First-principles data

Formula  Symmetry  Case  Functional  Remark  Result
zinc-blende GaAs  F-43m  Cu on Ga's site next to Se on As's site, in its lowest form at each charge  HSE06  -  formation energy change ΔE_form at the VBM for defect charge -1 and a -1.5% hydrostatic change in cell volume -21 meV; formation energy change ΔE_form at the VBM for defect charge -1 and a +1.5% hydrostatic change in cell volume 18 meV; ΔE_f at -2% biaxial strain in the (001) plane, lowest-energy defect orientation, q = -1, E_F = E_VBM -126 meV; ΔE_f at +2% biaxial strain in the (001) plane, lowest-energy defect orientation, q = -1, E_F = E_VBM -121 meV; formation energy at -1% strain under [110] uniaxial stress relative to the unstrained crystal, charge state -1, energetically most favourable orientation, Fermi level at the valence band maximum -70 meV; formation energy at +1% strain under [110] uniaxial stress relative to the unstrained crystal, charge state -1, energetically most favourable orientation, Fermi level at the valence band maximum -30 meV
4H-SiC  -  complex of a B-on-C substitution and a Mg-on-Si substitution, most stable geometry for each charge state  HSE06  not checked against measurements  formation energy change ΔE_form at the VBM for defect charge -2 and a -1.5% hydrostatic change in cell volume 274 meV; formation energy change ΔE_form at the VBM for defect charge -2 and a +1.5% hydrostatic change in cell volume -271 meV; change in defect formation energy at -2% biaxial strain in the (001) plane for charge state -2, with the Fermi level at the VBM 690 meV; change in defect formation energy at +2% biaxial strain in the (001) plane for charge state -2, with the Fermi level at the VBM -1035 meV; formation energy at -1% strain under [100] uniaxial stress relative to the unstrained crystal, charge state -2, energetically most favourable orientation, Fermi level at the valence band maximum 31 meV; formation energy at +1% strain under [100] uniaxial stress relative to the unstrained crystal, charge state -2, energetically most favourable orientation, Fermi level at the valence band maximum -243 meV
zinc-blende ZnS  #216  complex of a Na-on-Zn substitution and a Na-on-Zn substitution, most stable geometry for each charge state  HSE06  the pair may not be bound; not checked against measurements  formation energy change ΔE_form at the VBM for defect charge -2 and a -1.5% hydrostatic change in cell volume 173 meV; formation energy change ΔE_form at the VBM for defect charge -2 and a +1.5% hydrostatic change in cell volume -175 meV; ΔE_f at -2% biaxial strain in the (001) plane, lowest-energy defect orientation, q = -2, E_F = E_VBM 16 meV; ΔE_f at +2% biaxial strain in the (001) plane, lowest-energy defect orientation, q = -2, E_F = E_VBM -420 meV; formation energy at -1% strain under [110] uniaxial stress relative to the unstrained crystal, charge state -2, energetically most favourable orientation, Fermi level at the valence band maximum -59 meV; formation energy at +1% strain under [110] uniaxial stress relative to the unstrained crystal, charge state -2, energetically most favourable orientation, Fermi level at the valence band maximum -108 meV
alpha-Al₂O₃  -  complex of a Ge-on-Al substitution and a Zn-on-Al substitution, most stable geometry for each charge state  HSE06  not checked against measurements  hydrostatic strain-induced shift in formation energy for charge state q = 0 at ΔV/V = -1.5% 155 meV; hydrostatic strain-induced shift in formation energy for charge state q = 0 at ΔV/V = +1.5% -150 meV; E_form(ε_biax = -2%) − E_form(ε_biax = 0), (001) plane, q = 0 363 meV; E_form(ε_biax = +2%) − E_form(ε_biax = 0), (001) plane, q = 0 -348 meV; ΔE_form (-1% strain, uniaxial stress ∥ [100], q = 0, most stable orientation) 62 meV; ΔE_form (+1% strain, uniaxial stress ∥ [100], q = 0, most stable orientation) -63 meV
alpha-quartz SiO₂  #154  complex of an Al-on-Si substitution and the K interstitial, most stable geometry for each charge state  HSE06  the supercell may bias an open shell's anisotropy; depends on the cell's size; not checked against measurements  formation energy change ΔE_form at the VBM for defect charge +1 and a -1.5% hydrostatic change in cell volume 128 meV; formation energy change ΔE_form at the VBM for defect charge +1 and a +1.5% hydrostatic change in cell volume -113 meV; change in defect formation energy at -2% biaxial strain in the (001) plane for charge state +1, with the Fermi level at the VBM 400 meV; change in defect formation energy at +2% biaxial strain in the (001) plane for charge state +1, with the Fermi level at the VBM -313 meV; formation energy at -1% strain under [100] uniaxial stress relative to the unstrained crystal, charge state +1, energetically most favourable orientation, Fermi level at the valence band maximum 34 meV; formation energy at +1% strain under [100] uniaxial stress relative to the unstrained crystal, charge state +1, energetically most favourable orientation, Fermi level at the valence band maximum -103 meV
zinc-blende InP  -  complex of a Be-on-In substitution and a Se-on-P substitution, most stable geometry for each charge state  HSE06  -  hydrostatic strain-induced shift in formation energy for charge state q = 0 at ΔV/V = -1.5% -118 meV; hydrostatic strain-induced shift in formation energy for charge state q = 0 at ΔV/V = +1.5% 111 meV; formation energy shift for q = 0 under -2% in-plane biaxial strain on (001), energetically preferred orientation -149 meV; formation energy shift for q = 0 under +2% in-plane biaxial strain on (001), energetically preferred orientation 135 meV; ΔE_form (-1% strain, uniaxial stress ∥ [110], q = 0, most stable orientation) -41 meV; ΔE_form (+1% strain, uniaxial stress ∥ [110], q = 0, most stable orientation) 29 meV
wurtzite AlN  P63mc  Be on Al's site next to a vacancy of N, in its lowest form at each charge  HSE06  not checked against measurements  formation energy change ΔE_form at the VBM for defect charge +2 and a -1.5% hydrostatic change in cell volume 60 meV; formation energy change ΔE_form at the VBM for defect charge +2 and a +1.5% hydrostatic change in cell volume -67 meV; change in defect formation energy at -2% biaxial strain in the (001) plane for charge state +2, with the Fermi level at the VBM -154 meV; change in defect formation energy at +2% biaxial strain in the (001) plane for charge state +2, with the Fermi level at the VBM 71 meV; formation energy at -1% strain under [100] uniaxial stress relative to the unstrained crystal, charge state +2, energetically most favourable orientation, Fermi level at the valence band maximum -57 meV; formation energy at +1% strain under [100] uniaxial stress relative to the unstrained crystal, charge state +2, energetically most favourable orientation, Fermi level at the valence band maximum 8 meV
β-Ga₂O₃  -  complex of a Fe-on-Ga substitution and a Si-on-Ga substitution, most stable geometry for each charge state  HSE06  the supercell may bias an open shell's anisotropy; not checked against measurements  hydrostatic strain-induced shift in formation energy for charge state q = 0 at ΔV/V = -1.5% 2 meV; hydrostatic strain-induced shift in formation energy for charge state q = 0 at ΔV/V = +1.5% -6 meV; E_form(ε_biax = -2%) − E_form(ε_biax = 0), (001) plane, q = 0 53 meV; E_form(ε_biax = +2%) − E_form(ε_biax = 0), (001) plane, q = 0 -79 meV; formation energy change ΔE_form of the defect in charge state 0 (uniaxial stress ∥ [100], -1% strain) 12 meV; formation energy change ΔE_form of the defect in charge state 0 (uniaxial stress ∥ [100], +1% strain) -14 meV
HfSiO₄  #141  complex of a N-on-O substitution and antisite Si on the Hf sublattice, most stable geometry for each charge state  HSE06  not checked against measurements  formation energy change ΔE_form at the VBM for defect charge -1 and a -1.5% hydrostatic change in cell volume -118 meV; formation energy change ΔE_form at the VBM for defect charge -1 and a +1.5% hydrostatic change in cell volume 78 meV; change in defect formation energy at -2% biaxial strain in the (001) plane for charge state -1, with the Fermi level at the VBM -615 meV; change in defect formation energy at +2% biaxial strain in the (001) plane for charge state -1, with the Fermi level at the VBM 348 meV; formation energy at -1% strain under [100] uniaxial stress relative to the unstrained crystal, charge state -1, energetically most favourable orientation, Fermi level at the valence band maximum -182 meV; formation energy at +1% strain under [100] uniaxial stress relative to the unstrained crystal, charge state -1, energetically most favourable orientation, Fermi level at the valence band maximum 25 meV
monoclinic ZrO₂  -  complex of a Ca-on-Zr substitution and a vacancy on the O sublattice, most stable geometry for each charge state  HSE06  the supercell may bias an open shell's anisotropy; not checked against measurements  formation energy change ΔE_form at the VBM for defect charge -1 and a -1.5% hydrostatic change in cell volume 105 meV; formation energy change ΔE_form at the VBM for defect charge -1 and a +1.5% hydrostatic change in cell volume -88 meV; change in defect formation energy at -2% biaxial strain in the (001) plane for charge state -1, with the Fermi level at the VBM 202 meV; change in defect formation energy at +2% biaxial strain in the (001) plane for charge state -1, with the Fermi level at the VBM -200 meV; formation energy relative to the unstrained crystal at -1% strain under [100] uniaxial stress, charge -1, Fermi energy at the valence band edge 71 meV; formation energy relative to the unstrained crystal at +1% strain under [100] uniaxial stress, charge -1, Fermi energy at the valence band edge -72 meV